Calculated properties

When tin substituting for gallium in La2InGa (P4/mmm) (substituted fraction x = 1/8) is calculated with DFT-r2SCAN, the average DOS within approximately ±0.4 eV of the Fermi level is 0.594 states/eV per atom.
We ran DFT-r2SCAN on a neutral vacancy on the zinc sublattice (next to 1 Ca, 6 Co and 7 Zn) in CaCo5Zn7 (C2) (26-atom supercell) and found that its average DOS within approximately ±0.4 eV of the Fermi level is 0.436 states/eV per atom, its spin polarization near the Fermi level is -16.12 %, its total magnetic moment per cell is 14.4 μB and its largest local magnetic moment (spin contribution) is 1.819 μB.
We ran HISS on hafnium substituting for yttrium in CrB-type YSi (Cmcm) (substituted fraction x = 1/16) and found that its average DOS within approximately ±0.4 eV of the Fermi level is 0.382 states/eV per atom.
We ran MS0 on Co substituting for Pd (4-fold site) in Pd2Si (P31m) (1 in 18) and found that its average DOS within approximately ±0.4 eV of the Fermi level is 0.288 states/eV per atom.
We ran r2SCAN+SOC on a neutral Pd-on-Ta antisite in Ta2PdC (R-3m) (28-atom cell) and found that its average DOS within approximately ±0.4 eV of the Fermi level is 0.497 states/eV per atom.
When silicon substituting for sulfur (site 3 of 3) in Ta2PdS6 (C2/m) (substituted fraction x = 1/18) is calculated with DFT (LDA), the average DOS within approximately ±0.4 eV of the Fermi level is 0.219 states/eV per atom.
We ran DFT-HSE06 on Fe2Pt3Ni3 (I4122) and found that its average DOS within approximately ±0.4 eV of the Fermi level is 0.235 states/eV per atom, its spin polarization near the Fermi level is -28.74 % and its largest local magnetic moment (spin contribution) is 3.634 μB.
When chlorine substituting for carbon in AlNbCN (P3m1) (substituted fraction x = 1/9) is calculated with DFT-HSE06, the average DOS within approximately ±0.4 eV of the Fermi level is 0.211 states/eV per atom.
When a neutral vacancy on the tin sublattice in La5Sn3Cl (P6_3/mcm) (36-atom supercell) is calculated with DFT-HSE06 (remark: doubtful: the average over energy may be far from the value at the Fermi level itself, and can even change the other way), the average DOS within approximately ±0.4 eV of the Fermi level is 0.680 states/eV per atom.
We ran DFT-PBEsol on Pt6Cu2Zn (Fmmm) and found that its average DOS within approximately ±0.4 eV of the Fermi level is 0.889 states/eV per atom.
When PdRhSe3 (R-3) is calculated with optB88-vdW, the average DOS within approximately ±0.4 eV of the Fermi level is 0.565 states/eV per atom.
We ran DFT-HSE06 on sodium substituting for titanium (7-fold site) in Ti5Se4 (I4/m) (20% Na-doped) (remark: doubtful: this method may have relaxed the cell to another structure than the given one) and found that its average DOS within approximately ±0.4 eV of the Fermi level is 0.465 states/eV per atom.